Calculated properties

a-InGaZnO (In:Ga:Zn = 1:2:1), Zn atom (bonded to 4 O; 3.77 Å from the defect) at interstitial H (charge +1; as a hydroxyl; nearest metals Ga at 2.5 Å, Ga at 2.5 Å, In at 2.6 Å, Ga at 2.9 Å and Ga at 3.3 Å) / DFT-r2SCAN (remark: not checked against measurements; a learned potential made the glass; without the cell's charged background, about 0.2 eV higher per unit of positive charge; with the core hole its sign may differ) / initial-state Zn 1s binding-energy shift (relative to its element's mean in the defect-free film): 0.36 eV / initial-state Zn 1s binding-energy shift (relative to the same atom without the defect): 0.11 eV
amorphous InGaZnO4 (cooled at 3 K/ps), Ga atom (bonded to 4 O; 3.80 Å from the defect) at interstitial H (charge +1; as a hydroxyl; nearest metals Ga at 2.3 Å, Ga at 2.6 Å, In at 2.8 Å, In at 3.1 Å and In at 3.1 Å) / DFT-r2SCAN (remark: such values missed their lab check; a learned potential made the glass) / quadrupole coupling C_Q of ⁷¹Ga: 19.5 MHz / field-gradient asymmetry η: 0.85
H$_2$S on beta-Si$_3$N$_4$ (0001) having 6.0 NH$_2$/nm² plus 6.0 NH/nm², non-dissociative adsorption, θ = 0.67 nm⁻² / RPA@PBEsol//r²SCAN+rVV10 (remark: not checked against measurements) / adsorption energy (negative if bound): -0.18 eV
SiH$_3$* dissociation to SiH$_2$* + H* at the (111) surface of copper / rev-vdW-DF2 / Si-H distance in the transition state (breaking bond): 2.16 Å / magnitude of the transition state's imaginary frequency (rigid slab): 585 cm-1 / net Bader charge on the adsorbate in the transition state: -0.05 e / zero-point correction to the forward barrier: -0.08 eV
diamond cubic Si, ($\mathrm{Al_{Si}}$ + $\mathrm{Cr_{i}}$) complex, charge 0, spin 5/2, about C3v symmetry, nucleus: Al with 4 Si at 2.36 to 2.49 Å and 1 Cr at 2.51 Å, part of the defect, 2.51 Å from the atom with the most spin / DFT-HSE06 / quadrupole coupling eQVzz/h of ²⁷Al: -11.7 MHz / field-gradient asymmetry η: 0.00 / net spin on the atom (in its Voronoi cell): 0.077 electrons / net s spin on the atom (in its PAW sphere): -0.004 electrons / net p spin on the atom (in its PAW sphere): 0.014 electrons / net d spin on the atom (in its PAW sphere): 0.005 electrons
bare Ru(0001) surface, reaction Hf(NO3)4 → Hf(NO3)4* (between the inhibitors) at a full inhibitor layer of acetylacetone (enol) (bound by Hacac → C5H7O2* + ½ H2; 2.5 per nm²), surface cell area 1.57 nm², p = 10 Pa / transition-state theory on optB88-vdW//r²SCAN+rVV10 (remark: not checked against measurements; from a constrained structure, not a true saddle; the adsorbed precursor is ionized, so this holds only at about one per cell; the inhibitors move aside, over an unknown barrier; the top may be a constrained point on the way into the layer; with estimated vibrations) / log10 of the rate constant of the reaction from the adsorbed state in s⁻¹ (250 °C): 3.8
bare TiN(100) surface, O atom (bonded to Ti of the surface) of the adsorbed product of the step RuO4 → RuO3* + O*, adsorbed at a surface density of 0.86 × 10¹⁴ per cm² / r²SCAN ΔSCF on r²SCAN+rVV10 geometries (remark: its lab check passed, but had no case like this; may be in another magnetic state; the product may have lower forms) / core-level O 1s binding energy (from the Fermi level, calibrated to one measured line): 528.58 eV
N-vacancy defect near the interface of pseudomorphically strained Al$_{0.25}$Ga$_{0.75}$N on GaN(0001), depth 3.6 Å in GaN, interface 2 = N-polar (000$\bar{1}$) GaN meeting Al$_{0.25}$Ga$_{0.75}$N, 4 Ga nearest neighbours / DFT-HSE06 (remark: one site in one model; this method missed its lab check) / mass-weighted displacement ΔQ between the charge states (+3/+1): 7.7 amu^½ Å
Al$_{0.67}$Sc$_{0.33}$N with dual cation substitution by Ca (4.17%) and Si (4.17%) in the layered-hexagonal (h-BN-type) phase, layers held planar, fully relaxed, single Al$_{28}$Sc$_{16}$Si$_2$Ca$_2$N$_{48}$ SQS / DFT-PBEsol (remark: not checked against measurements) / energy relative to the wurtzite phase: 51.3 meV per formula unit
AlN (wurtzite, P6_3mc), relaxed lattice, no epitaxial constraint / DFT-r2SCAN / static permittivity perpendicular to c (at fixed strain): 7.76 / static permittivity along c (at fixed strain): 9.17
the aqueous cleavage of the Si-N bond of SiH-NH at a corner of the cage Si4(NH)6, whose other corners bear H (a cluster model of silicon nitride) by acid hydrolysis with H3O⁺, 3 further explicit waters, etchant at 1 mol/L, an alternative to the lowest path found, associative path / ωB97M-V/C-PCM//B3LYP-D4 (remark: this method missed its lab check; rough, as a constrained structure stands in for a saddle; a structure keeps a stray imaginary mode; ωB97M-V's Si-N barriers are far below those from measured etch rates) / Gibbs energy barrier at 25 °C (largest rise from the reactants or any minimum reached first): 5.6 kJ/mol
V_O in a-In-Zn-O (In:Zn = 1:5), sample-averaged value / HSE06 (relaxed in HSE06) (remark: a learned potential made the glass; not checked against measurements; the RPA puts such levels lower in energy; some of its traps are shallow in r2SCAN, and may ionise in a larger cell) / transition level below conduction band (+2/0, between each charge's most stable site): -0.31 eV
NiSi [Pnma], cleavage on the (100) plane, MnP-type structure, axes b < a < c, cut between atomic planes 0.87 Å apart, with Ni outermost on one side and Si on the other, reconstructed in a cell of 5.56 × 6.69 Å / RPBE on rescaled r²SCAN geometries (remark: not checked against measurements; may be of another magnetic state) / relaxed work of separation (both faces together, for the lowest structure found in r2SCAN): 3.36 J/m²
non-crystalline SiO$_2$, reaction Si-O + H2 → Si-H + H-O of one molecule with one Si-O bond, for one 1.62 Å bond taken as typical, leaving O linking 2 Si at 139°, attacked Si 4-fold coordinated by O, before uptake of the gas molecule / r²SCAN+rVV10 (remark: a learned potential made the glass) / Bader charge of the attacked Si: 3.26 e / Bader charge of the leaving O: -1.64 e
Si dangling bond (backed by one Ge, one O and one Si) near the interface of HfO$_2$/SiO$_2$ on Si$_{0.75}$Ge$_{0.25}$(001) strained to Si, 0.6 Å into the Si0.75Ge0.25 from interface 1, the upper (001) face of Si0.75Ge0.25 against SiO2, total charge 0, reaction: Si-H + H2O → Si-OH + H2 / r²SCAN+rVV10 (remark: one path at one site in one model; not checked against measurements) / forward barrier: 3.32 eV
an isolated pair of neutral Ag and Sb atoms, lowest electronic state found, head-on collision, by centre-of-mass energy / scalar-relativistic r²SCAN (remark: not checked against measurements) / distance of closest approach (at 1 eV): 2.020 Å / distance of closest approach (at 3 eV): 1.912 Å / distance of closest approach (at 10 eV): 1.719 Å / distance of closest approach (at 30 eV): 1.495 Å / distance of closest approach (at 100 eV): 1.229 Å / distance of closest approach (at 300 eV): 0.977 Å
gas-phase reaction WCl6 → WCl5 + Cl / r²SCAN-D4//PBE0-D3(BJ) (remark: spin-orbit coupling is treated only roughly) / bond dissociation enthalpy at 298 K: 241.0 kJ/mol
4H-SiC, $\mathrm{Pt_{Si}}$ center, most favourable atomic arrangement for each defect charge / DFT-r2SCAN (remark: the spin is unsure; not checked against measurements) / lowest principal value of the elastic dipole (positive if it expands the crystal) (charge 0): 4.7 eV / middle principal value of the elastic dipole (positive if it expands the crystal) (charge 0): 12.3 eV / highest principal value of the elastic dipole (positive if it expands the crystal) (charge 0): 12.7 eV
single Cr atom on freestanding pristine monolayer 1H-NbS$_2$ / RPBE on rev-vdW-DF2 geometries (remark: not checked against measurements; assumes that the spin changes freely) / barrier to pass through the sheet from where it lands: 2.86 eV
zinc-blende InP [F$\bar{4}$3m, no. 216], In-vacancy-assisted migration of In-site B, path: the lowest for long-range travel, charge -3 / DFT-PBEsol / migration barrier: 2.78 eV
the reaction SiCl2N(C(CH3)(NCH(CH3)2))(CH(CH3)2)* → iPr-amd* + SiCl2* on Si-terminated NiSi2(111), iPr-amd: N,N'-diisopropylacetamidinate / rev-vdW-DF2 (remark: this method missed its lab check) / activation barrier from the adsorbed reactant: 0.88 eV
InGaZnO$_4$ (space group R3m) doped with 3.1×10²¹ cm⁻³ Ca on 25% of the Zn sites, crystal with separate Ga and Zn layers, neutral dopants in a periodic supercell, undoped r2SCAN lattice parameters, without SOC / LAK on r²SCAN geometries (remark: not checked against measurements) / number of free carriers per dopant in the host's bands: 0.00
the fcc Rh(111) / L10 TiAl(101) junction, listed from the bottom up, matched at 13:6 surface cells, strained by up to 1%, each crystal's close-packed rows turned from the last one's by 16° / LDA + Landauer transport (remark: the same calculation in r2SCAN missed its lab check on sharp joins of pure metals; an idealized interface; its magnetic state is unsure) / specific resistance: 1.07 fΩ m² / mean electron reflection probability (incident from the lower Rh): 75.6 % / mean electron reflection probability (incident from the upper TiAl): 39.1 % / Landauer conductance per area: 0.5334 ×10¹⁵ S/m²
bare W(110), reaction MoCl5 → MoCl4* + Cl* at a full inhibitor layer of trimethoxy(propyl)silane (bound by Si(nPr)(OMe)3 → SiC5H13O2* + CH2O* + ½ H2; 2.0 per nm²), less one molecule per cell,, 1.48 nm² cell, gas at 10 Pa / transition-state theory on rev-vdW-DF2//r²SCAN+rVV10 (remark: not checked against measurements; from a constrained structure, not a true saddle; other bonds change too; the reference layer relaxed to a lower form; with estimated vibrations) / log10 of the reverse rate constant in s⁻¹ (400 °C): 9.0